Relaxed structures from a DFT study of these cases:
- an O vacancy with added 2 H near the interface of amorphous Al2O3 on amorphous SiO2
- an O vacancy near the interface of amorphous Al2O3 on amorphous SiO2

They can include metastable forms and reference structures, such as a clean host or a free molecule. Learned potentials proposed many of the starting structures, and made any amorphous part.

A periodic cell (Al52H2O147Si35, charge -2), relaxed in r2SCAN:
236
Lattice="11 0 0 0 11 0 0 0 24.3453" pbc="T T T"
Al 2.405 8.459 0.099
Al 5.308 0.937 0.186
Al 2.497 2.905 0.179
O 2.871 6.232 0.229
Si 7.139 7.378 0.217
O 4.227 8.574 0.307
O 1.071 1.913 0.416
Si 8.906 5.112 0.416
O 4.051 2.131 0.553
Al 5.984 4.783 0.573
O 2.536 10.216 0.714
Al 1.051 0.161 0.819
Al 10.519 2.763 0.861
O 9.365 1.552 1.141
O 7.639 4.316 1.117
O 6.079 6.513 1.155
O 8.082 8.292 1.219
Al 9.849 7.735 1.272
O 9.55 6.001 1.646
O 1.863 7.929 1.704
O 5.146 0.146 1.781
O 2.604 3.708 1.799
Al 4.106 9.708 1.816
Al 2.357 6.233 1.948
O 5.414 4.074 2.052
Al 4.134 2.941 2.226
O 10.902 3.528 2.395
O 0.69 10.805 2.532
Al 8.476 1.272 2.56
O 10.526 8.525 2.62
O 5.639 8.565 2.665
Al 7.348 9.113 2.767
O 7.479 10.838 2.777
Al 5.383 6.8 2.89
Al 1.321 9.122 2.935
Al 7.099 4.1 2.989
Al 10.287 5.114 3.035
O 1.163 5.508 3.024
O 7.053 2.263 3.117
O 3.663 6.409 3.179
Al 5.888 0.85 3.316
Al 1.468 3.647 3.266
O 3.124 9.714 3.287
O 4.401 1.975 3.658
O 8.718 4.359 3.683
O 6.35 5.632 3.84
Al 0.311 0.801 3.938
O 9.615 1.364 3.912
O 1.625 1.953 3.922
O 8.3 8.368 4.002
O 10.073 6.282 4.311
Al 10.169 8.009 4.349
O 2.759 4.018 4.448
O 0.99 8.46 4.545
O 5.51 10.78 4.695
Al 2.953 5.723 4.812
Al 3.866 10.125 4.854
Al 3.137 2.259 5.013
Al 9.394 2.408 5.34
O 10.829 3.425 5.301
Al 9.055 5.222 5.367
O 0.19 10.833 5.439
O 2.941 0.442 5.62
Al 6.16 5.974 5.674
O 5.997 7.809 5.696
Al 7.794 8.226 5.722
O 4.374 5.687 5.781
O 3.552 8.659 5.773
O 8.343 3.641 6.042
O 7.906 6.41 5.998
Al 1.864 8.223 6.035
O 9.76 8.404 6.119
O 7.879 10.033 6.105
O 1.922 6.483 6.172
Al 6.391 10.976 6.303
Al 9.608 10.401 6.438
Al 1.527 0.049 6.608
O 9.477 1.252 6.648
O 6.509 1.635 6.611
O 3.55 2.889 6.679
O 10.236 5.522 6.717
Al 10.969 3.979 6.947
O 6.085 4.579 6.917
Al 4.851 8.285 7.047
Al 7.062 3.149 7.124
Al 4.343 4.53 7.246
O 1.523 9.415 7.345
O 5.423 9.982 7.302
O 1.185 1.45 7.604
O 1.559 4.191 7.57
Al 9.832 6.906 7.722
Al 1.85 5.881 7.984
Al 2.464 2.744 8.159
O 9.958 10.539 8.194
Al 10.435 1.342 8.277
O 10.092 3.159 8.286
O 3.615 5.897 8.262
O 6.088 7.685 8.35
O 8.777 8.129 8.516
O 0.433 6.887 8.555
O 3.808 8.688 8.579
O 8.626 5.704 8.688
O 7.304 3.313 8.929
O 4.282 3.65 8.955
Al 2.237 9.28 9.045
Al 7.509 7.005 9.071
Al 5.486 9.461 9.081
Al 8.916 4.069 9.249
Al 8.84 9.696 9.281
O 7.152 10.199 9.444
O 1.911 2.683 9.837
O 2.024 10.78 9.821
Al 5.812 3.651 9.876
O 1.834 5.364 9.886
O 4.849 10.946 9.929
O 10.688 1.202 10.133
Al 3.763 5.373 10.057
O 5.615 5.343 10.41
Al 0.647 6.707 10.426
O 1.778 8.107 10.415
Al 6.481 0.498 10.588
H 5.561 8.565 10.604
Al 1.525 1.201 10.717
O 8.101 1.214 10.846
O 9.638 4.21 10.825
O 7.539 7.108 10.872
O 9.494 9.983 10.858
O 10.152 7.352 11.015
Si 9.532 0.551 11.148
O 5.804 2.376 11.134
Al 1.554 3.979 11.093
O 3.908 6.85 11.184
Al 5.727 7.052 11.349
Al 3.965 10.467 11.439
O 3.282 4.119 11.614
Si 2.974 8.173 11.615
O 2.883 0.849 11.947
Si 8.852 7.264 11.916
O 0.875 2.594 12.1
O 0.922 5.502 12.083
O 5.738 10.843 12.134
O 7.48 3.959 12.248
Si 9.026 4.403 12.306
Si 6.344 2.91 12.619
O 10.052 0.885 12.653
O 8.97 5.92 12.819
O 2.214 7.603 12.981
O 5.928 7.659 13.003
O 8.445 8.395 13.009
Si 10.752 2.226 13.236
Si 3.564 3.833 13.216
H 3.671 10.278 13.233
O 9.789 3.503 13.395
O 5.187 3.772 13.362
Si 1.645 6.138 13.414
O 6.925 1.676 13.506
Si 3.246 0.78 13.63
Si 6.062 0.288 13.669
O 2.99 2.465 13.834
O 2.812 5.108 13.936
Si 7.048 8.431 13.859
O 6.798 10.003 14.301
O 4.731 0.791 14.422
O 2.054 0.137 14.549
O 0.562 6.357 14.604
O 0.15 1.878 14.764
O 7.216 7.707 15.309
Si 0.96 0.725 15.548
Si 10.97 6.548 16.08
O 0.024 10.533 16.111
O 10.38 8.041 16.338
O 9.78 5.488 16.42
O 1.674 1.348 16.844
Si 6.912 7.838 16.875
O 1.149 6.307 17.159
O 5.426 7.29 17.22
Si 10.671 9.389 17.186
O 7.084 9.417 17.339
O 8.218 1.171 17.65
O 1.671 3.785 17.67
O 7.801 6.727 17.653
Si 8.878 5.537 17.77
O 3.269 8.385 17.92
O 8.27 4.011 17.985
Si 1.82 2.259 18.13
O 9.439 9.895 18.098
Si 7.984 10.568 18.102
Si 1.853 5.297 18.185
O 3.415 5.725 18.186
Si 4.237 7.13 18.267
O 0.78 9.051 18.304
Si 8.07 2.516 18.622
O 3.275 2.023 18.813
O 9.798 6.085 18.994
Si 2.226 9.03 18.964
O 0.738 1.8 19.273
O 6.577 2.296 19.256
O 2.62 10.537 19.305
O 7.29 10.753 19.566
O 1.163 5.336 19.666
O 4.7 7.219 19.835
Si 3.335 0.833 19.913
O 9.09 2.42 19.901
O 4.843 0.464 20.208
Si 6.366 0.952 20.166
Si 10.717 5.768 20.288
O 2.323 8.112 20.305
Si 0.824 1.433 20.865
Si 3.642 7.505 21.048
O 9.793 4.699 21.068
O 2.423 1.295 21.198
O 0.048 0.102 21.321
Si 9.586 3.141 21.282
O 0.001 6.856 21.416
O 6.685 1.267 21.681
O 0.06 2.59 21.692
O 3.345 6.193 21.932
O 4.318 8.63 21.99
O 9.963 9.008 22.187
O 8.506 2.886 22.455
Si 10.195 10.543 22.605
Si 0.044 7.884 22.657
O 8.783 0.3 22.803
Si 7.726 1.518 22.877
O 1.566 8.346 22.952
O 2.517 4.006 23.227
Si 3.428 5.328 23.306
Si 5.063 9.096 23.321
O 6.487 8.31 23.45
O 5.149 10.666 23.388
O 4.977 4.892 23.56
O 8.038 6.201 23.863
O 10.975 10.528 23.999
O 10.512 7.372 24.09
O 6.826 1.705 24.197
O 10.024 4.138 24.22

A periodic cell (Al52H2O147Si35, charge +4), relaxed in r2SCAN:
236
Lattice="11 0 0 0 11 0 0 0 24.3453" pbc="T T T"
Al 5.451 1.035 0.085
Al 2.585 2.916 0.091
O 2.998 6.358 0.138
Si 7.211 7.451 0.247
O 4.255 8.767 0.338
O 1.119 1.997 0.367
Si 8.992 5.175 0.415
O 4.125 2.127 0.516
Al 6.138 4.873 0.572
O 2.343 10.308 0.566
Al 0.851 0.262 0.706
Al 10.621 2.87 0.849
Al 10.005 7.739 1.088
O 7.763 4.372 1.193
O 8.237 8.322 1.211
O 9.599 1.573 1.252
O 6.173 6.635 1.268
Al 3.836 10.15 1.473
O 1.997 7.984 1.621
O 5.257 0.172 1.692
O 2.719 3.753 1.728
O 9.642 6.064 1.669
Al 2.576 6.348 1.89
O 5.532 4.083 2.011
Al 4.242 2.961 2.147
O 0.039 3.691 2.394
O 10.677 8.515 2.435
O 0.693 10.906 2.483
Al 8.585 1.277 2.57
Al 1.409 9.244 2.71
Al 7.802 9.094 2.799
O 7.604 10.814 2.786
Al 7.164 4.052 2.993
Al 5.614 6.72 3.005
O 7.145 2.232 3.141
Al 10.296 5.151 3.051
O 1.484 5.646 3.147
O 3.865 6.544 3.15
O 3.216 9.933 3.105
Al 5.979 0.831 3.215
Al 1.639 3.758 3.163
O 4.442 1.969 3.603
O 6.438 8.196 3.568
O 8.779 4.387 3.73
Al 0.368 0.871 3.893
O 9.666 1.393 3.997
O 1.596 2.103 3.985
O 6.296 5.399 3.994
O 8.807 8.514 4.109
Al 10.468 7.949 4.175
O 1.155 8.561 4.311
O 2.921 4.065 4.4
O 10.283 6.223 4.444
Al 2.924 5.827 4.601
Al 3.872 10.324 4.683
O 5.608 10.869 4.701
Al 3.157 2.364 4.957
Al 7.456 8.108 5.261
Al 9.397 2.364 5.443
Al 9.099 5.154 5.391
O 0.356 10.889 5.437
O 3.056 0.617 5.605
O 10.668 3.541 5.623
O 3.4 8.882 5.63
O 4.249 5.716 5.823
Al 6.095 5.84 5.758
O 7.879 6.41 5.779
Al 1.617 8.47 5.971
O 7.997 9.788 6.038
O 8.177 3.522 6.053
O 1.883 6.677 6.074
O 5.913 7.618 6.185
O 10.533 8.449 6.197
Al 6.573 10.836 6.223
Al 9.772 10.292 6.321
Al 1.658 0.247 6.589
O 9.483 1.102 6.684
O 3.331 3.005 6.776
Al 4.553 8.47 6.855
O 9.956 5.546 7.025
O 5.939 4.487 7.064
O 6.727 1.345 7.16
Al 6.982 3.107 7.21
Al 4.178 4.542 7.172
O 5.44 9.951 7.167
Al 10.721 4.01 7.287
Al 10.143 7.208 7.392
O 1.769 9.681 7.457
Al 1.841 5.996 7.681
O 1.189 1.485 7.752
O 1.309 4.336 7.939
O 10.14 10.33 8.123
Al 10.438 1.17 8.291
Al 2.302 2.845 8.336
O 3.43 5.734 8.368
O 9.941 2.937 8.468
O 0.618 7.061 8.454
O 8.956 7.781 8.571
O 4.016 8.723 8.616
O 7.423 10.193 8.727
Al 5.749 9.493 8.876
Al 7.021 0.927 8.97
O 6.933 2.861 9.066
Al 8.944 9.478 9.06
Al 2.577 9.626 9.053
O 4.011 3.508 9.178
O 8.1 5.057 9.191
Al 7.775 6.721 9.357
O 6.303 7.823 9.489
O 5.482 0.207 9.636
Al 8.763 3.505 9.665
O 2.824 0.204 9.876
O 8.525 1.314 10.007
Al 5.61 3.647 9.974
O 1.643 2.794 10.096
Al 3.489 5.064 10.118
O 10.985 0.708 10.193
Al 0.622 7.256 10.177
O 1.805 8.663 10.463
O 5.257 5.33 10.574
O 2.152 6.267 10.562
O 9.183 9.831 10.739
Si 9.543 0.372 10.935
Al 4.368 0.729 10.886
Al 1.583 1.176 10.898
O 9.845 3.822 11.08
Al 5.838 7.042 11.111
O 7.681 6.84 11.161
O 10.266 7.201 11.18
O 5.386 2.387 11.28
Si 2.699 7.61 11.442
O 4.25 7.774 11.383
Al 1.115 3.7 11.587
H 6.241 10.424 11.558
O 3.024 4.104 11.771
O 3.056 0.925 12.129
O 7.476 3.703 12.05
Si 8.992 7.02 12.14
O 5.485 10.719 12.084
O 0.732 2.112 12.403
O 9.527 0.773 12.483
Si 9.038 4.138 12.474
O 0.72 5.035 12.601
Si 6.18 2.939 12.655
O 1.988 7.429 12.858
O 9.024 5.649 12.986
O 6.119 7.697 13.023
O 8.649 8.23 13.163
Si 10.406 1.801 13.388
Si 3.537 4.036 13.354
O 5.177 3.985 13.37
O 6.637 1.648 13.509
H 5.255 7.672 13.46
O 9.575 3.162 13.617
Si 1.469 6.038 13.622
Si 5.938 0.199 13.658
Si 3.102 1.061 13.793
Si 7.301 8.449 14.013
O 3.052 2.655 14.059
O 2.875 5.306 14.101
O 6.911 10.033 14.123
O 4.501 0.398 14.311
O 1.948 0.176 14.428
O 0.439 6.517 14.725
O 10.682 1.209 14.828
O 7.247 7.769 15.42
Si 0.881 0.476 15.641
Si 10.852 6.518 16.243
O 0.371 10.15 16.326
O 9.668 5.426 16.412
O 10.18 7.951 16.588
O 1.596 1.436 16.672
Si 6.899 7.859 17.027
O 5.37 7.368 17.141
O 1.119 6.243 17.176
O 7.119 9.428 17.437
Si 10.656 9.232 17.455
O 1.699 3.758 17.617
O 8.149 1.173 17.674
O 7.726 6.687 17.74
Si 8.788 5.467 17.794
O 8.124 3.984 17.942
O 3.155 8.312 17.903
Si 1.79 2.226 18.065
Si 1.882 5.248 18.187
O 3.44 5.696 18.154
Si 4.21 7.125 18.229
O 9.47 10.002 18.2
Si 7.985 10.608 18.223
Si 7.977 2.521 18.64
O 0.661 8.786 18.614
O 3.25 1.923 18.694
O 9.796 5.959 18.954
Si 2.194 8.948 19.035
O 0.692 1.733 19.169
O 2.55 10.494 19.19
O 6.491 2.292 19.265
O 1.199 5.269 19.659
O 7.294 10.801 19.681
Si 3.296 0.766 19.834
O 4.79 7.258 19.753
O 9.042 2.493 19.879
O 4.795 0.4 20.196
Si 6.288 0.98 20.211
Si 10.751 5.736 20.242
O 2.449 8.121 20.392
Si 0.781 1.367 20.771
Si 3.798 7.504 21.017
O 2.378 1.239 21.105
O 9.872 4.728 21.136
O 0.004 0.037 21.242
O 0.048 6.94 21.232
Si 9.611 3.168 21.252
O 0.06 2.536 21.617
O 6.557 1.417 21.723
O 3.503 6.175 21.866
O 4.436 8.591 22.032
O 9.88 8.957 22.181
O 8.555 2.923 22.452
Si 0.033 7.864 22.532
Si 10.101 10.515 22.501
O 8.695 0.294 22.633
Si 7.739 1.574 22.802
O 1.516 8.386 22.909
O 2.638 4.065 23.203
Si 3.567 5.365 23.251
Si 5.136 9.184 23.321
O 5.142 10.757 23.345
O 6.561 8.434 23.546
O 5.103 4.971 23.597
O 8.008 6.204 23.908
O 10.525 7.181 23.925
O 10.79 10.543 23.954
O 6.995 1.743 24.233
O 10.091 4.198 24.212
Al 2.479 8.359 24.305

A periodic cell (Al52H2O147Si35, charge +4), relaxed in r2SCAN:
236
Lattice="11 0 0 0 11 0 0 0 24.3453" pbc="T T T"
Al 5.429 0.994 0.085
Al 2.539 2.858 0.105
O 2.957 6.302 0.181
Si 7.152 7.41 0.246
O 4.191 8.726 0.337
O 1.062 1.944 0.35
Si 8.945 5.14 0.428
O 4.092 2.081 0.51
O 2.272 10.259 0.532
Al 6.085 4.833 0.573
Al 0.778 0.212 0.679
Al 10.575 2.831 0.848
Al 9.958 7.697 1.069
O 9.547 1.528 1.223
O 7.711 4.338 1.203
O 8.185 8.28 1.205
O 6.111 6.596 1.267
Al 3.769 10.133 1.434
O 1.902 7.929 1.618
O 5.201 0.133 1.695
O 9.601 6.026 1.682
O 2.671 3.664 1.759
Al 2.512 6.311 1.928
O 5.47 4.052 2.015
Al 4.21 2.894 2.149
O 10.989 3.631 2.409
O 10.584 8.482 2.436
Al 8.519 1.256 2.537
O 0.613 10.871 2.454
Al 1.318 9.21 2.685
Al 7.77 9.071 2.786
O 7.55 10.787 2.78
Al 7.109 4.014 2.993
Al 5.565 6.678 3.002
O 3.101 9.898 3.049
O 7.079 2.197 3.108
Al 10.276 5.117 3.065
Al 5.932 0.765 3.241
Al 1.594 3.697 3.192
O 1.418 5.578 3.167
O 3.807 6.506 3.196
O 4.403 1.904 3.615
O 6.433 8.133 3.55
O 8.728 4.364 3.744
Al 0.296 0.854 3.849
O 9.61 1.405 3.954
O 1.574 2.037 3.989
O 6.234 5.359 4.002
Al 10.384 7.95 4.185
O 8.763 8.62 4.168
O 1.07 8.549 4.303
O 2.881 4.01 4.446
O 10.203 6.225 4.442
Al 3.759 10.287 4.606
O 5.498 10.654 4.631
Al 2.914 5.762 4.667
Al 3.15 2.318 4.968
Al 7.382 8.143 5.262
Al 9.386 2.376 5.4
Al 8.995 5.212 5.377
O 0.241 10.862 5.383
O 3.01 0.583 5.604
O 10.731 3.481 5.614
O 3.335 8.876 5.601
Al 6.037 5.836 5.755
O 7.801 6.457 5.756
O 4.205 5.675 5.926
Al 1.556 8.417 5.942
O 8.312 3.603 6.138
O 1.809 6.637 6.057
O 5.844 7.642 6.167
O 10.448 8.42 6.24
O 7.85 9.773 6.151
Al 6.409 10.864 6.181
Al 9.655 10.28 6.316
O 6.415 1.536 6.399
Al 1.559 0.204 6.497
O 9.405 1.102 6.657
Al 4.515 8.505 6.806
O 3.31 3.014 6.908
Al 6.959 3.001 7.033
O 6.02 4.496 7.009
O 9.83 5.584 7.081
Al 10.541 4.005 7.245
O 5.344 9.972 7.336
Al 4.26 4.508 7.354
O 1.649 9.652 7.367
Al 10.053 7.247 7.496
Al 1.713 5.93 7.643
O 1.096 1.411 7.679
O 1.143 4.31 7.902
O 10.104 10.331 8.124
Al 10.378 1.15 8.234
Al 2.072 2.813 8.177
O 3.277 5.771 8.405
O 3.619 8.321 8.405
O 9.929 2.905 8.507
O 0.554 6.985 8.542
H 3.557 7.341 8.612
O 8.835 7.866 8.662
O 7.141 2.735 8.825
Al 6.017 9.807 8.938
O 7.518 10.706 8.89
Al 2.294 9.487 8.983
O 4.56 3.951 9.145
Al 8.902 9.631 9.165
O 7.697 5.027 9.512
Al 7.677 6.83 9.542
O 6.316 8.162 9.595
Al 6.859 1.231 9.847
Al 8.813 3.399 9.769
Al 6.162 4.076 9.794
O 5.37 0.166 9.892
O 2.732 10.916 9.897
O 1.854 2.751 9.969
O 10.984 0.808 10.189
Al 3.728 5.212 10.17
Al 0.656 7.127 10.291
O 8.534 1.61 10.534
O 1.572 8.703 10.468
O 2.442 6.51 10.613
Al 1.695 1.146 10.833
O 5.26 5.906 10.753
O 9.163 10.014 10.831
O 6.087 2.682 11.015
O 9.932 4.064 11.008
Si 9.645 0.505 11.126
Al 4.186 10.717 11.134
O 10.241 7.387 11.165
O 4.106 8.689 11.24
O 7.687 7.059 11.294
Al 5.848 7.508 11.284
Al 1.353 3.747 11.463
Si 2.698 7.924 11.452
O 3.184 4.12 11.627
O 3.095 0.743 12.136
Si 9.045 7.239 12.229
O 0.927 2.214 12.282
O 0.923 5.222 12.314
O 5.518 10.579 12.332
O 7.727 4.014 12.362
Si 9.303 4.372 12.51
Si 6.471 3.057 12.577
O 9.88 0.777 12.685
H 5.676 9.254 12.702
O 2.139 7.584 12.903
O 6.065 8.287 12.922
O 9.296 5.88 13.041
Si 3.674 4.035 13.227
O 6.849 1.694 13.34
O 5.28 3.915 13.25
O 8.692 8.416 13.272
Si 10.712 1.96 13.426
Si 1.637 6.099 13.51
O 9.959 3.367 13.562
Si 6.046 0.329 13.679
Si 3.227 1.093 13.788
O 3.038 2.702 13.889
O 3.026 5.334 13.931
Si 7.298 8.671 14.062
O 4.672 0.732 14.418
O 7.022 10.244 14.362
O 2.125 0.165 14.471
O 0.597 6.388 14.66
O 0.061 1.536 14.905
O 7.141 7.764 15.335
Si 1.058 0.505 15.671
Si 10.964 6.438 16.168
O 0.291 10.218 16.181
O 9.775 5.352 16.345
O 10.323 7.898 16.444
O 1.852 1.243 16.819
Si 6.909 7.781 16.966
O 1.191 6.152 17.149
O 5.423 7.22 17.197
Si 10.701 9.213 17.315
O 7.113 9.343 17.42
O 8.194 1.09 17.632
O 1.729 3.649 17.635
O 7.825 6.622 17.588
Si 8.862 5.391 17.708
O 8.203 3.902 17.881
O 3.22 8.228 17.892
O 9.48 9.883 18.1
Si 1.888 2.143 18.154
Si 1.916 5.152 18.184
O 3.473 5.595 18.183
Si 8.008 10.521 18.172
Si 4.244 7.024 18.26
O 0.738 8.827 18.464
Si 8.029 2.442 18.594
O 3.319 1.935 18.877
O 9.828 5.89 18.903
Si 2.244 8.912 18.979
O 0.755 1.624 19.212
O 6.539 2.216 19.22
O 2.65 10.441 19.177
O 1.212 5.195 19.646
O 7.35 10.733 19.648
O 4.766 7.175 19.804
Si 3.355 0.684 19.914
O 9.079 2.404 19.85
O 4.86 0.303 20.226
Si 6.343 0.91 20.18
Si 10.755 5.656 20.207
O 2.405 8.072 20.35
Si 0.811 1.261 20.814
Si 3.733 7.456 21.026
O 9.877 4.639 21.091
O 2.396 1.074 21.188
Si 9.642 3.077 21.226
O 0.024 6.858 21.211
O 10.982 10.961 21.283
O 0.097 2.465 21.616
O 6.587 1.376 21.689
O 3.419 6.148 21.903
O 4.357 8.563 22.034
O 9.836 8.866 22.158
O 8.604 2.825 22.442
Si 10.991 7.775 22.513
Si 10.054 10.416 22.51
O 8.65 0.192 22.653
Si 7.74 1.509 22.795
O 1.47 8.301 22.9
O 2.582 4.022 23.232
Si 3.511 5.322 23.275
Si 5.074 9.142 23.316
O 5.099 10.716 23.352
O 6.496 8.385 23.542
O 5.053 4.928 23.595
O 7.953 6.162 23.918
O 10.473 7.107 23.914
O 10.714 10.416 23.981
O 6.97 1.701 24.213
O 10.042 4.164 24.224
Al 2.419 8.301 24.306

A periodic cell (Al52H2O147Si35, charge +4), relaxed in r2SCAN:
236
Lattice="11 0 0 0 11 0 0 0 24.3453" pbc="T T T"
Al 2.398 8.316 0.026
Al 5.314 1.032 0.155
Al 2.482 2.94 0.176
O 2.896 6.332 0.193
Si 7.091 7.389 0.196
O 1.057 1.942 0.385
Si 8.923 5.17 0.37
O 4.205 8.672 0.423
O 4.024 2.164 0.579
Al 6.06 4.776 0.554
O 2.356 10.246 0.56
Al 0.885 0.196 0.733
Al 10.528 2.836 0.776
O 9.389 1.624 1.092
Al 9.827 7.803 1.145
O 7.712 4.345 1.182
O 6.069 6.516 1.178
O 8.051 8.302 1.199
Al 3.816 10.038 1.549
O 9.552 6.06 1.622
O 1.877 7.925 1.706
O 5.117 0.213 1.782
O 2.642 3.799 1.817
Al 2.421 6.242 1.934
O 5.49 4.092 2.091
Al 4.169 2.988 2.197
O 10.948 3.596 2.34
Al 8.505 1.242 2.461
O 10.515 8.566 2.516
O 0.649 10.858 2.489
Al 7.387 9.109 2.733
O 7.467 10.848 2.744
Al 1.271 9.179 2.798
Al 10.378 5.192 2.937
Al 5.482 6.762 2.886
Al 7.159 4.073 2.958
O 5.819 8.447 3.004
O 1.221 5.569 3.085
O 3.047 9.91 3.126
O 7.138 2.256 3.191
O 3.751 6.392 3.193
Al 5.949 0.864 3.27
Al 1.49 3.702 3.263
O 4.441 2.012 3.662
O 9.651 1.328 3.831
O 8.81 4.224 3.771
Al 0.361 0.86 3.871
O 1.69 1.99 3.885
O 6.463 5.609 3.962
O 8.393 8.551 4.054
O 9.989 6.375 4.183
Al 10.174 8.097 4.222
O 2.803 4.064 4.495
O 0.938 8.608 4.489
Al 3.829 10.389 4.586
Al 3.083 5.758 4.75
O 5.526 10.895 4.774
Al 3.167 2.341 4.953
Al 9.381 2.641 4.981
O 10.945 3.448 5.159
Al 9.065 5.346 5.261
O 3.514 8.91 5.506
O 0.26 10.921 5.465
O 3 0.583 5.625
Al 6.244 5.954 5.748
Al 7.851 8.325 5.711
O 4.42 5.733 5.933
Al 1.869 8.417 5.925
O 2.055 6.679 6.04
O 6.107 7.786 5.961
O 8.555 3.784 6.14
O 8.033 6.513 6.139
O 9.793 8.473 6.115
O 7.828 10.09 6.227
Al 9.578 10.587 6.234
Al 6.344 0.06 6.371
O 9.437 1.424 6.436
Al 1.607 0.148 6.583
O 10.345 5.651 6.559
Al 4.717 8.483 6.646
O 3.493 2.956 6.746
Al 10.8 4.019 6.773
O 6.523 1.651 6.941
O 6.203 4.552 6.978
Al 7.292 3.157 7.154
Al 4.442 4.429 7.263
Al 9.736 7.05 7.396
O 1.375 4.314 7.463
O 1.851 9.604 7.476
O 5.406 9.916 7.452
Al 1.739 5.98 7.616
O 1.189 1.428 7.709
Al 10.336 1.401 8.049
Al 2.22 2.888 7.986
O 9.861 10.651 8.01
O 3.819 8.055 8.146
O 10.219 3.171 8.243
O 0.459 7.086 8.312
O 3.358 5.629 8.447
H 3.768 7.063 8.376
O 8.682 8.168 8.464
O 9.005 5.762 8.844
O 7.681 3.339 8.954
O 4.625 3.624 8.978
Al 8.749 9.808 9.035
Al 2.727 9.338 9.095
Al 5.727 9.285 9.093
Al 9.263 4.103 9.35
Al 7.921 6.958 9.482
O 7.045 10.434 9.502
O 6.287 7.683 9.574
O 1.874 3.009 9.729
Al 6.182 3.64 9.771
O 10.673 1.103 9.942
Al 0.415 7.169 10.038
Al 4.035 4.993 10.078
O 4.298 9.614 10.053
O 2.435 0.086 10.233
Al 1.343 1.453 10.367
O 1.907 8.263 10.374
O 5.819 5.168 10.528
O 1.59 5.839 10.539
O 9.527 9.791 10.572
Al 6.806 0.688 10.743
O 10.183 4.077 10.889
O 4.053 6.708 10.928
O 6.091 2.358 11.005
Si 9.768 0.27 11.09
O 8.394 1.082 11.177
O 7.835 6.644 11.207
Al 5.933 6.858 11.234
Al 1.38 4.029 11.257
Si 2.535 7.01 11.311
O 10.291 7.309 11.263
Al 3.814 10.703 11.318
O 3.298 4.116 11.592
O 5.49 0.086 11.909
O 1.163 2.249 11.964
O 7.865 3.837 12.085
Si 9.093 6.925 12.25
Si 9.458 4.112 12.389
O 10.595 0.341 12.467
Si 6.589 2.993 12.511
O 5.987 7.863 12.657
O 0.92 4.703 12.805
O 2.191 7.063 12.854
O 2.991 10.791 12.952
Si 0.077 1.757 13.121
O 5.419 3.91 13.124
O 9.417 5.566 13.055
H 2.14 10.343 13.088
Si 3.795 3.83 13.168
O 9.922 2.856 13.269
O 8.601 8.025 13.284
O 6.883 1.698 13.42
Si 6.179 0.252 13.495
O 3.462 2.287 13.645
Si 7.08 8.394 13.742
O 7.159 10.043 13.67
Si 1.697 5.731 13.758
O 3.105 4.93 14.121
Si 3.493 0.82 14.314
O 4.98 0.287 14.534
O 0.694 1.414 14.519
O 0.768 6.321 14.881
O 6.781 7.915 15.218
O 2.661 0.37 15.566
Si 1.075 0.654 15.904
O 0.298 10.294 16.128
Si 10.985 6.526 16.297
O 10.312 7.995 16.41
O 9.823 5.412 16.463
Si 6.81 7.941 16.855
O 0.924 1.651 17.093
O 5.365 7.416 17.316
Si 10.655 9.318 17.286
O 7.098 9.508 17.259
O 1.14 6.413 17.388
O 7.784 6.766 17.38
O 8.147 1.26 17.657
Si 8.787 5.546 17.734
O 1.796 3.91 17.77
O 8.127 4.061 17.965
O 9.43 10.038 18.019
O 3.227 8.553 18.053
Si 7.946 10.661 18.102
Si 1.625 2.42 18.322
Si 1.874 5.393 18.389
O 3.408 5.889 18.416
Si 4.214 7.306 18.41
O 0.666 8.966 18.468
O 3.088 1.868 18.726
Si 7.963 2.584 18.663
O 9.668 6.122 18.965
Si 2.117 9.04 19.128
O 6.47 2.325 19.272
O 0.631 2.106 19.548
O 2.357 10.545 19.591
O 7.217 10.797 19.552
O 1.047 5.314 19.779
O 8.982 2.522 19.943
O 4.756 7.439 19.945
Si 3.205 0.847 19.99
O 4.732 0.46 20.177
Si 6.254 0.973 20.166
Si 10.581 5.827 20.276
O 2.272 8.026 20.382
Si 0.787 1.612 21.093
O 9.669 4.804 21.112
Si 3.631 7.538 21.116
O 2.416 1.49 21.291
Si 9.463 3.25 21.33
O 10.856 7.011 21.286
O 0.123 0.218 21.548
O 6.543 1.294 21.701
O 10.889 2.687 21.904
O 3.414 6.168 21.925
O 4.124 8.666 22.165
O 9.847 9.109 22.151
O 8.321 3.041 22.461
Si 10.907 7.948 22.575
Si 10.083 10.613 22.65
O 8.712 0.445 22.764
Si 7.627 1.627 22.837
O 1.422 8.343 22.974
O 2.459 4.071 23.267
Si 3.441 5.334 23.299
Si 5.014 9.143 23.385
O 6.417 8.327 23.458
O 5.095 10.712 23.454
O 4.95 4.842 23.635
O 7.919 6.161 23.855
O 10.328 7.315 23.953
O 10.691 10.457 24.136
O 6.806 1.819 24.226
O 10.042 4.215 24.173
